Simulation summary

With MS-PBEl, we obtain for the (10-10) surface of CsMgBr3 (space group P63/mmc) (13.1 Å film) an IP of 5.86 eV.